DFT results

Crystal; Space group; Method; Atomic volume [Å³ per atom]
tetragonal AgCu₃In₃; No. 107; MACE-MPA-0 (machine-learned potential); 18.0